DFT results

Within r²SCAN ΔSCF, an O atom (of a hydroxyl; neighbours Zn at 1.90 Å (which has 4 O), Zn at 2.03 Å (4 O), In at 2.35 Å (5 O); H at 1.002 Å; 1.0 Å from the defect) at interstitial H (charge +1; as a hydroxyl; nearest metals Zn at 2.5 Å, Zn at 2.5 Å, In at 2.7 Å, In at 3.0 Å and In at 3.0 Å) in amorphous InZnO_x (In/Zn = 1/1) (remark: a learned potential made the glass; without the cell's charged background, about 0.2 eV higher per unit of positive charge) is found to have a ΔE$_{B}$(O 1s) with respect to the pristine-film O average of 1.81 eV.
Si-Si bond cleavage in Si(SiH$_{3}$)$_{2}$(OH)-SiH$_{3}$ (a cluster model of silicon) by NH$_{3}$ in aqueous solution (3 extra explicit H2O, [etchant] = 1 M, second alternative to the lowest path found, associative) was studied in ωB97M-V/SMD//B3LYP-D4 (remark: this method missed its lab check; rough, as a constrained structure stands in for a saddle), where its activation free energy at 25 °C (largest rise from the reactants or any earlier minimum) equals 127.6 kJ mol⁻¹.